Calculated properties

## scandium zirconium silicide ScZrSi (P4/nmm), neutral Si monovacancy, 24-atom supercell, referenced to the pure elements
r2SCAN+SOC results
E_form: 3.29 eV

## intermetallic Pd7In3 (C2/m), neutral antisite Pd on the In sublattice (next to 12 Pd), 30-atom cell, Pd-rich growth conditions
r2SCAN meta-GGA results
E_form: -0.02 eV

## MoZrS2Te2 (P3m1), neutral S monovacancy (next to 3 Zr), 24-atom supercell, referenced to the pure elements
r2SCAN-L results
remark: doubtful: it includes the strain energy of another functional's geometry
E_form: 3.20 eV

## Ge8Si5C3 (Cm), neutral C vacancy (site 1 of 3), 48-atom cell, from the pure elements
r2SCAN meta-GGA results
E_form: -0.51 eV

## intermetallic TaWMo4Al2 (R-3m), neutral Al monovacancy, 32-atom supercell, referenced to the pure elements
HSE06 hybrid DFT results
remark: doubtful: it includes the strain energy of another functional's geometry
E_form: 1.26 eV

## intermetallic TaRuNi4 (F-43m), neutral Ni monovacancy, 24-atom supercell, referenced to the pure elements
GAM results
remark: doubtful: it includes the strain energy of another functional's geometry
E_form: 2.25 eV

## intermetallic BaPdSn3 (I4mm), neutral Sn monovacancy (8-fold site), 25-atom supercell, referenced to the pure elements
r2SCAN+D3(BJ) results
remark: doubtful: it includes the strain energy of another functional's geometry
E_form: 1.62 eV

## strontium titanium aluminum oxide Sr3Ti2AlO9 (P-3m1), neutral Ti monovacancy, 45-atom supercell, referenced to the pure elements
SevenNet-0 (machine-learned potential) results
E_form: 14.24 eV

## intermetallic FePd7 (Fm-3m), neutral Pd monovacancy (next to 12 Pd), 32-atom cell, Fe-rich growth conditions
N12 results
remark: doubtful: it includes the strain energy of another functional's geometry
E_form: 1.67 eV

## intermetallic HfPt9Sn2 (P4/mmm), neutral antisite Hf on the Pt sublattice (site 2 of 4), 24-atom supercell, referenced to the pure elements
r2SCAN meta-GGA results
E_form: -0.88 eV

## Ca2Pt3CuAl4 (P-4m2), neutral Pt vacancy (4-fold site), 30-atom cell, from the pure elements
PET-MAD-S 1.6 (machine-learned potential) results
E_form: 2.42 eV

## Sb2SeTe2 (P2_1/m), neutral Sb monovacancy (next to 1 Se and 5 Te), 40-atom supercell, referenced to the pure elements
OFR2 results
remark: doubtful: it includes the strain energy of another functional's geometry
E_form: 1.41 eV

## Mg2ScZn (F-43m), neutral Mg vacancy (next to 4 Mg and 4 Zn), 32-atom cell, from the pure elements
HSE06 hybrid DFT results
remark: doubtful: it includes the strain energy of another functional's geometry
E_form: 0.85 eV

## ordered Hf0.2Zr0.8Se2 (C2/m), neutral Se self-interstitial, 30-atom supercell, referenced to the pure elements
r2SCAN+D3(BJ)-ATM results
E_form: 1.46 eV

## intermetallic WCr4Al (F-43m), neutral antisite W on the Cr sublattice, 24-atom supercell, referenced to the pure elements
SCAN+rVV10 results
remark: doubtful: it includes the strain energy of another functional's geometry
E_form: 0.45 eV

## intermetallic Ag3In5 (Pmm2), neutral In monovacancy (site 3 of 5), 32-atom cell, In-rich growth conditions
PET-OMat-S (machine-learned potential) results
remark: doubtful: it relaxed to a cell whose proportions differ from the given one's by over 8%
E_form: 0.23 eV

## barium lanthanum silver sulfide BaLaAgS3 (P2_1/m), neutral La monovacancy, 24-atom supercell, referenced to the pure elements
r2SCAN+D3(BJ) results
E_form: 9.13 eV

## vanadium cobalt nickel silicide V3CoNi2Si3 (P3m1), neutral antisite Si on the Ni sublattice (next to 1 Si and 7 V), 36-atom supercell, referenced to the pure elements
DFT-LDA results
remark: doubtful: it includes the strain energy of another functional's geometry
E_form: -1.33 eV

## calcium magnesium titanium oxide CaMg2Ti2O7 (Imm2), neutral Ti monovacancy, 24-atom supercell, referenced to the pure elements
r2SCAN+rVV10 results
E_form: 15.34 eV

## Ga7P2As5 (Cm), neutral As vacancy (site 5 of 5), 28-atom cell, from the pure elements
r2SCAN+rVV10 results
E_form: 3.76 eV

## BaPd4SnP2 (P4/mmm), neutral Pd-on-Sn antisite, 32-atom cell, from the pure elements
r2SCAN+SOC results
remark: doubtful: it includes the strain energy of another functional's geometry
E_form: 1.57 eV

## intermetallic Pd2Ni2AgIn5 (P3m1), neutral Ni monovacancy (site 2 of 2), 30-atom supercell, referenced to the pure elements
DFT-LDA results
remark: doubtful: it includes the strain energy of another functional's geometry
E_form: 0.54 eV

## Ta4NbMo3 (Pmmm), neutral Mo-on-Ta antisite (next to 4 Mo and 4 Nb), 32-atom cell, from the pure elements
r2SCAN+SOC results
remark: doubtful: it includes the strain energy of another functional's geometry
E_form: -0.19 eV

## lanthanum gallium oxide La3GaO (C2/m), neutral La monovacancy (15-fold site), 30-atom supercell, referenced to the pure elements
HSE06 hybrid DFT results
remark: doubtful: it includes the strain energy of another functional's geometry
E_form: 2.42 eV